Relaxed structures from a DFT study of Tl on Si's site at the 30° Shockley partial in Si (Fd-3m)

They can include metastable forms and reference structures, such as a clean host or a free molecule. Learned potentials proposed many of the starting structures, and made any amorphous part.

The defect in the dipole's cell (Si575Tl, charge -1), relaxed in r2SCAN:
576
Lattice="20.5541 -18.8822 0.9265 19.5229 18.8822 -0.7957 0 0 15.3992" pbc="T T T"
Si 11.993 9.029 -0.319
Si 27.556 9.856 -0.28
Si 16.501 5.888 -0.152
Si 25.391 6.663 -0.164
Si 25.364 9.017 -0.183
Si 14.234 9.807 -0.204
Si 14.26 12.173 -0.183
Si 21 2.739 -0.055
Si 16.549 3.532 -0.086
Si 23.2 3.529 -0.082
Si 23.175 5.882 -0.125
Si 18.727 6.667 -0.123
Si 18.708 9.023 -0.138
Si 20.932 9.805 -0.133
Si 20.94 12.162 -0.105
Si 23.159 12.948 -0.131
Si 16.502 12.951 -0.116
Si 23.194 15.305 -0.066
Si 16.56 15.31 -0.042
Si 18.802 16.106 -0.017
Si 12.379 -0.41 0.139
Si 18.912 -0.4 0.08
Si 14.551 0.39 0.067
Si 21.115 0.385 0.06
Si 12.422 -2.776 0.264
Si 25.76 -2.745 0.255
Si 28.089 -6.661 0.403
Si 10.287 -6.032 0.434
Si 10.284 -3.724 0.435
Si 30.332 -3.445 0.446
Si 8.04 -6.703 0.545
Si 30.324 -5.836 0.504
Si 5.877 -2.77 0.67
Si 32.61 -2.732 0.823
Si 5.951 -0.39 0.849
Si 3.787 0.41 0.941
Si 39.551 -0.408 1.067
Si 37.361 0.395 1.119
Si 4.066 2.765 1.163
Si 6.333 3.531 1.243
Si 32.825 -0.401 1.281
Si 6.377 5.895 1.319
Si 33.157 3.593 1.395
Si 30.996 2.806 1.526
Si 33.131 5.937 1.478
Si 8.626 6.648 1.518
Si 28.694 6.761 1.594
Si 28.672 9.086 1.604
Si 10.876 9.84 1.579
Si 9.185 -0.624 1.716
Si 10.95 2.694 1.68
Si 13.137 5.88 1.68
Si 26.517 5.882 1.748
Si 15.358 9.029 1.736
Si 24.321 2.746 1.834
Si 13.173 3.517 1.762
Si 26.517 3.52 1.797
Si 19.844 5.88 1.811
Si 15.368 6.667 1.758
Si 22.062 6.662 1.802
Si 22.04 9.015 1.788
Si 17.591 9.808 1.784
Si 24.256 9.798 1.751
Si 24.254 12.147 1.775
Si 17.607 12.168 1.813
Si 19.837 12.952 1.829
Si 24.474 0.39 1.941
Si 17.677 2.744 1.862
Si 19.893 3.526 1.868
Si 19.887 15.31 1.901
Si 22.113 16.106 1.884
Si 15.597 -0.399 2.041
Si 22.271 -0.402 1.975
Si 28.833 -0.374 1.951
Si 11.246 0.368 2.036
Si 17.802 0.392 2.003
Si 17.965 -16.117 2.096
Si 20.19 -15.322 2.079
Si 20.177 -3.537 2.112
Si 15.726 -2.752 2.127
Si 22.393 -2.756 2.117
Si 20.239 -12.964 2.15
Si 15.817 -12.16 2.203
Si 22.468 -12.18 2.167
Si 15.824 -9.809 2.228
Si 22.486 -9.821 2.196
Si 18.038 -9.027 2.19
Si 24.719 -9.042 2.243
Si 18.016 -6.674 2.178
Si 24.708 -6.68 2.222
Si 13.571 -5.902 2.241
Si 20.232 -5.892 2.168
Si 13.527 -3.55 2.191
Si 26.903 -3.528 2.221
Si 11.387 -9.064 2.348
Si 26.94 -5.891 2.3
Si 9.169 -2.883 2.328
Si 29.127 -2.701 2.301
Si 30.909 0.602 2.253
Si 29.201 -9.852 2.402
Si 11.375 -6.727 2.369
Si 31.451 -6.66 2.463
Si 6.941 -5.952 2.5
Si 6.96 -3.614 2.546
Si 33.703 -5.914 2.66
Si 33.75 -3.553 2.733
Si 7.256 0.367 2.697
Si 36.015 -2.776 2.816
Si 2.716 -0.406 2.859
Si 0.526 0.398 2.912
Si 36.29 -0.421 3.038
Si 34.123 0.371 3.129
Si 7.478 2.707 3.151
Si 34.19 2.754 3.305
Si 32.054 6.765 3.421
Si 9.748 3.434 3.536
Tl 29.762 3.776 3.527
Si 9.754 5.825 3.477
Si 29.798 6.256 3.547
Si 11.993 9.03 3.533
Si 11.989 6.649 3.578
Si 27.584 9.811 3.584
Si 14.317 2.736 3.728
Si 27.495 2.681 3.741
Si 16.495 5.883 3.7
Si 23.185 5.88 3.724
Si 18.722 6.664 3.728
Si 25.397 6.67 3.672
Si 18.708 9.022 3.711
Si 25.371 9.021 3.665
Si 14.233 9.812 3.651
Si 20.932 9.806 3.716
Si 14.254 12.18 3.676
Si 20.946 12.164 3.743
Si 23.168 12.95 3.717
Si 16.496 12.953 3.741
Si 27.654 0.353 3.845
Si 21.025 2.744 3.802
Si 16.542 3.525 3.767
Si 23.232 3.526 3.777
Si 16.548 15.313 3.818
Si 23.215 15.308 3.78
Si 18.788 16.106 3.84
Si 18.959 -0.392 3.919
Si 25.496 -0.442 3.916
Si 14.438 0.386 3.948
Si 21.163 0.391 3.899
Si 21.279 -16.116 3.995
Si 16.875 -15.323 4.045
Si 23.52 -15.321 4.021
Si 19.06 -2.744 4.027
Si 12.226 -0.429 4.046
Si 16.911 -12.965 4.11
Si 23.576 -12.962 4.095
Si 19.131 -12.179 4.084
Si 19.14 -9.822 4.113
Si 21.363 -9.042 4.118
Si 21.342 -6.688 4.103
Si 16.912 -5.879 4.105
Si 23.565 -5.914 4.132
Si 23.509 -3.563 4.066
Si 16.854 -3.53 4.052
Si 12.415 -2.775 4.122
Si 25.723 -2.778 4.109
Si 25.818 -12.187 4.161
Si 12.54 -9.8 4.242
Si 25.844 -9.82 4.183
Si 14.734 -8.998 4.162
Si 14.706 -6.658 4.155
Si 28.084 -9.04 4.299
Si 28.092 -6.661 4.252
Si 10.244 -5.916 4.292
Si 30.331 -5.841 4.349
Si 10.225 -3.555 4.299
Si 30.346 -3.454 4.287
Si 8.044 -6.725 4.407
Si 5.917 -2.788 4.513
Si 6.131 -0.428 4.636
Si 32.637 -2.752 4.654
Si 3.924 0.392 4.745
Si 30.948 0.599 4.729
Si 32.991 -0.431 5.025
Si 39.493 -0.408 4.957
Si 37.3 0.394 5.022
Si 4.085 2.756 5.002
Si 6.347 3.52 5.076
Si 6.386 5.888 5.16
Si 33.15 3.599 5.272
Si 33.132 5.941 5.321
Si 8.631 6.646 5.363
Si 10.875 9.843 5.429
Si 10.923 2.68 5.545
Si 31.008 2.783 5.502
Si 13.127 5.869 5.533
Si 28.691 6.768 5.523
Si 28.673 9.091 5.532
Si 13.158 3.501 5.616
Si 26.508 5.889 5.589
Si 15.362 6.659 5.609
Si 22.064 6.662 5.647
Si 15.357 9.022 5.585
Si 22.039 9.015 5.636
Si 17.591 9.803 5.633
Si 24.255 9.795 5.6
Si 24.25 12.144 5.63
Si 28.983 -0.363 5.687
Si 17.682 2.745 5.709
Si 24.308 2.745 5.736
Si 19.896 3.526 5.716
Si 26.494 3.53 5.657
Si 19.846 5.881 5.659
Si 17.612 12.163 5.659
Si 19.842 12.951 5.676
Si 19.895 15.309 5.743
Si 22.124 16.107 5.724
Si 15.632 -0.4 5.846
Si 17.828 0.393 5.824
Si 24.438 0.387 5.836
Si 20.185 -15.321 5.934
Si 22.244 -0.405 5.859
Si 17.958 -16.118 5.954
Si 20.235 -12.963 6.002
Si 15.818 -12.161 6.049
Si 22.464 -12.175 6.02
Si 22.486 -9.816 6.047
Si 18.037 -9.028 6.044
Si 18.013 -6.674 6.033
Si 20.229 -5.894 6.023
Si 13.534 -3.554 6.041
Si 20.173 -3.539 5.966
Si 15.731 -2.753 5.97
Si 22.388 -2.759 5.972
Si 11.089 0.349 5.987
Si 15.823 -9.808 6.078
Si 24.72 -9.036 6.096
Si 24.713 -6.674 6.072
Si 13.576 -5.905 6.085
Si 26.948 -5.883 6.148
Si 26.915 -3.518 6.065
Si 29.152 -2.692 6.134
Si 11.387 -9.066 6.172
Si 11.379 -6.73 6.173
Si 29.202 -9.853 6.251
Si 31.446 -6.657 6.317
Si 9.143 -2.873 6.305
Si 6.935 -5.955 6.354
Si 6.942 -3.619 6.424
Si 33.693 -5.902 6.522
Si 33.733 -3.535 6.603
Si 35.995 -2.765 6.677
Si 2.779 -0.405 6.656
Si 0.587 0.398 6.721
Si 7.092 0.396 6.65
Si 36.152 -0.4 6.934
Si 9.141 -0.621 6.961
Si 33.945 0.423 7.034
Si 7.45 2.725 7.02
Si 34.194 2.785 7.166
Si 9.746 5.83 7.331
Si 32.028 6.712 7.268
Si 9.733 3.442 7.391
Si 29.861 3.526 7.4
Si 29.832 5.894 7.377
Si 11.985 6.65 7.428
Si 11.993 9.029 7.381
Si 16.501 5.887 7.549
Si 25.389 6.665 7.519
Si 25.362 9.018 7.517
Si 14.234 9.808 7.498
Si 27.556 9.856 7.45
Si 14.26 12.175 7.52
Si 27.849 0.414 7.63
Si 14.33 2.736 7.574
Si 27.66 2.76 7.554
Si 16.549 3.531 7.615
Si 23.198 3.527 7.644
Si 23.174 5.881 7.576
Si 18.727 6.666 7.577
Si 18.708 9.023 7.562
Si 20.932 9.805 7.566
Si 20.94 12.162 7.595
Si 23.16 12.948 7.569
Si 16.502 12.952 7.584
Si 23.194 15.305 7.634
Si 25.635 -0.397 7.732
Si 20.998 2.739 7.664
Si 16.56 15.312 7.657
Si 18.803 16.106 7.683
Si 21.293 -16.116 7.838
Si 12.38 -0.41 7.84
Si 18.912 -0.4 7.782
Si 14.551 0.39 7.767
Si 21.115 0.384 7.763
Si 16.889 -15.32 7.911
Si 23.532 -15.324 7.861
Si 23.582 -12.964 7.938
Si 19.132 -12.174 7.936
Si 16.839 -3.539 7.905
Si 23.532 -3.537 7.914
Si 19.046 -2.753 7.88
Si 16.911 -12.961 7.961
Si 25.824 -12.193 8.005
Si 19.148 -9.817 7.964
Si 25.846 -9.824 8.03
Si 14.705 -9.036 8.013
Si 21.371 -9.032 7.969
Si 14.681 -6.685 8.008
Si 21.355 -6.675 7.953
Si 16.891 -5.893 7.957
Si 23.581 -5.894 7.981
Si 12.422 -2.776 7.966
Si 25.758 -2.747 7.952
Si 12.491 -9.822 8.092
Si 28.084 -9.041 8.148
Si 28.089 -6.66 8.103
Si 10.287 -6.032 8.136
Si 10.284 -3.724 8.137
Si 30.327 -3.443 8.142
Si 30.324 -5.834 8.203
Si 8.041 -6.703 8.266
Si 5.877 -2.771 8.37
Si 32.599 -2.713 8.525
Si 5.952 -0.39 8.548
Si 3.788 0.41 8.64
Si 39.554 -0.408 8.767
Si 37.364 0.398 8.818
Si 4.069 2.764 8.86
Si 6.336 3.531 8.941
Si 32.821 -0.369 8.976
Si 6.378 5.896 9.018
Si 33.118 3.604 9.123
Si 33.133 5.944 9.175
Si 8.627 6.649 9.217
Si 28.704 6.716 9.3
Si 28.685 9.057 9.328
Si 10.877 9.842 9.278
Si 9.185 -0.622 9.416
Si 10.948 2.695 9.379
Si 30.902 2.882 9.369
Si 13.136 5.88 9.379
Si 26.508 5.893 9.436
Si 15.358 9.027 9.435
Si 13.171 3.517 9.46
Si 26.551 3.539 9.487
Si 19.843 5.88 9.512
Si 15.368 6.666 9.458
Si 22.062 6.663 9.502
Si 22.037 9.016 9.489
Si 17.59 9.809 9.483
Si 24.254 9.797 9.452
Si 24.253 12.148 9.477
Si 17.607 12.168 9.511
Si 19.837 12.953 9.528
Si 28.831 -0.375 9.642
Si 24.479 0.39 9.64
Si 17.671 2.742 9.567
Si 24.349 2.745 9.554
Si 19.885 3.525 9.576
Si 19.888 15.31 9.6
Si 22.113 16.106 9.583
Si 15.595 -0.401 9.742
Si 22.274 -0.401 9.678
Si 11.246 0.369 9.736
Si 17.799 0.389 9.704
Si 17.986 -16.116 9.803
Si 20.206 -15.32 9.783
Si 20.243 -12.962 9.85
Si 20.178 -3.536 9.813
Si 15.724 -2.755 9.828
Si 22.396 -2.753 9.818
Si 15.822 -12.16 9.902
Si 22.471 -12.177 9.867
Si 15.821 -9.811 9.927
Si 22.488 -9.818 9.896
Si 18.037 -9.027 9.891
Si 24.721 -9.039 9.944
Si 18.015 -6.674 9.879
Si 24.71 -6.677 9.922
Si 13.569 -5.907 9.942
Si 20.233 -5.891 9.869
Si 13.526 -3.554 9.892
Si 26.904 -3.525 9.919
Si 11.386 -9.067 10.046
Si 26.941 -5.888 10.001
Si 9.168 -2.881 10.028
Si 29.128 -2.701 10
Si 30.891 0.618 9.962
Si 29.202 -9.851 10.102
Si 11.373 -6.728 10.07
Si 31.451 -6.658 10.162
Si 6.937 -5.942 10.207
Si 6.957 -3.607 10.25
Si 33.7 -5.903 10.36
Si 33.743 -3.537 10.433
Si 7.257 0.369 10.396
Si 36.013 -2.772 10.515
Si 2.719 -0.407 10.559
Si 0.53 0.399 10.611
Si 36.291 -0.417 10.736
Si 34.126 0.385 10.826
Si 7.478 2.708 10.85
Si 34.202 2.768 11.001
Si 32.029 6.714 11.122
Si 9.748 3.434 11.236
Si 29.793 3.726 11.241
Si 9.753 5.825 11.177
Si 29.784 6.034 11.244
Si 11.993 9.03 11.232
Si 11.988 6.649 11.277
Si 14.232 9.812 11.348
Si 27.583 9.809 11.284
Si 14.31 2.735 11.427
Si 27.654 2.773 11.42
Si 16.494 5.882 11.399
Si 23.185 5.881 11.424
Si 18.721 6.665 11.427
Si 25.398 6.67 11.373
Si 18.705 9.022 11.41
Si 25.369 9.021 11.365
Si 20.929 9.808 11.416
Si 14.254 12.18 11.371
Si 20.944 12.165 11.442
Si 16.496 12.954 11.439
Si 23.167 12.95 11.417
Si 27.701 0.404 11.543
Si 21.026 2.741 11.502
Si 16.533 3.525 11.467
Si 23.237 3.526 11.478
Si 16.548 15.314 11.515
Si 23.215 15.309 11.48
Si 18.789 16.106 11.538
Si 18.956 -0.396 11.62
Si 25.527 -0.396 11.615
Si 14.436 0.385 11.648
Si 21.161 0.388 11.6
Si 21.294 -16.116 11.695
Si 16.889 -15.315 11.742
Si 23.53 -15.32 11.72
Si 19.056 -2.75 11.727
Si 12.224 -0.429 11.746
Si 16.919 -12.959 11.809
Si 23.579 -12.961 11.794
Si 19.138 -12.173 11.783
Si 19.146 -9.816 11.813
Si 21.37 -9.033 11.817
Si 21.351 -6.676 11.803
Si 16.902 -5.893 11.804
Si 23.577 -5.897 11.831
Si 16.848 -3.54 11.752
Si 23.527 -3.54 11.766
Si 12.414 -2.775 11.822
Si 25.747 -2.744 11.807
Si 25.82 -12.186 11.86
Si 12.507 -9.836 11.943
Si 25.846 -9.819 11.882
Si 14.712 -9.031 11.863
Si 14.692 -6.681 11.855
Si 28.086 -9.038 11.999
Si 28.094 -6.659 11.952
Si 10.243 -5.915 11.992
Si 30.333 -5.839 12.049
Si 10.223 -3.554 11.999
Si 30.346 -3.45 11.988
Si 8.044 -6.725 12.107
Si 5.913 -2.779 12.212
Si 6.13 -0.421 12.336
Si 32.631 -2.731 12.357
Si 3.923 0.395 12.445
Si 30.937 0.614 12.415
Si 32.989 -0.4 12.727
Si 39.494 -0.408 12.655
Si 37.303 0.396 12.72
Si 4.087 2.758 12.704
Si 6.349 3.52 12.777
Si 33.137 3.608 12.95
Si 6.386 5.888 12.859
Si 33.14 5.946 13.023
Si 30.928 2.87 13.052
Si 8.632 6.646 13.063
Si 10.876 9.843 13.129
Si 10.921 2.681 13.245
Si 13.127 5.869 13.233
Si 28.702 6.721 13.216
Si 28.685 9.061 13.207
Si 13.155 3.501 13.316
Si 26.504 5.897 13.3
Si 15.361 6.66 13.308
Si 22.064 6.663 13.347
Si 15.356 9.022 13.283
Si 22.037 9.016 13.335
Si 17.59 9.804 13.332
Si 24.254 9.794 13.301
Si 24.249 12.144 13.329
Si 28.991 -0.355 13.397
Si 17.675 2.744 13.405
Si 24.345 2.746 13.415
Si 19.888 3.526 13.409
Si 26.547 3.543 13.353
Si 19.846 5.881 13.357
Si 17.611 12.164 13.358
Si 19.841 12.951 13.376
Si 19.895 15.309 13.443
Si 22.122 16.108 13.423
Si 15.63 -0.401 13.545
Si 17.825 0.392 13.523
Si 24.446 0.392 13.537
Si 17.976 -16.117 13.643
Si 20.198 -15.319 13.628
Si 22.249 -0.401 13.557
Si 20.239 -12.96 13.702
Si 15.827 -12.157 13.748
Si 22.468 -12.173 13.719
Si 22.489 -9.813 13.746
Si 18.038 -9.026 13.743
Si 18.014 -6.674 13.732
Si 20.231 -5.891 13.721
Si 13.532 -3.557 13.74
Si 20.176 -3.537 13.665
Si 15.729 -2.755 13.668
Si 22.392 -2.754 13.672
Si 11.088 0.349 13.686
Si 15.823 -9.808 13.778
Si 24.722 -9.033 13.794
Si 24.717 -6.669 13.771
Si 13.574 -5.91 13.784
Si 26.951 -5.877 13.847
Si 26.921 -3.509 13.766
Si 29.158 -2.688 13.837
Si 11.387 -9.069 13.873
Si 11.377 -6.732 13.871
Si 29.203 -9.853 13.95
Si 31.446 -6.657 14.016
Si 6.93 -5.945 14.046
Si 9.142 -2.871 14.004
Si 6.939 -3.611 14.119
Si 33.694 -5.903 14.215
Si 33.736 -3.537 14.296
Si 35.997 -2.767 14.375
Si 2.779 -0.405 14.356
Si 0.586 0.398 14.421
Si 7.091 0.397 14.351
Si 36.154 -0.402 14.631
Si 9.141 -0.619 14.66
Si 33.948 0.418 14.745
Si 7.45 2.726 14.722
Si 34.201 2.78 14.843
Si 9.746 5.83 15.031
Si 32.03 6.712 14.971
Si 9.733 3.442 15.093
Si 29.866 3.525 15.054
Si 29.834 5.894 15.095
Si 11.985 6.65 15.128
Si 27.854 0.418 15.34
Si 14.33 2.737 15.274
Si 27.668 2.763 15.274
Si 25.639 -0.394 15.436
Si 21.291 -16.116 15.539
Si 16.891 -15.32 15.581
Si 23.531 -15.323 15.562
Si 23.582 -12.964 15.639
Si 19.133 -12.174 15.635
Si 16.839 -3.539 15.603
Si 23.534 -3.535 15.614
Si 19.046 -2.752 15.578
Si 16.912 -12.961 15.661
Si 25.824 -12.194 15.704
Si 19.148 -9.816 15.662
Si 25.846 -9.825 15.729
Si 14.706 -9.035 15.714
Si 21.371 -9.032 15.667
Si 14.681 -6.685 15.707
Si 21.356 -6.675 15.651
Si 16.892 -5.893 15.656
Si 23.582 -5.893 15.68
Si 12.492 -9.822 15.794
Si 28.084 -9.041 15.847
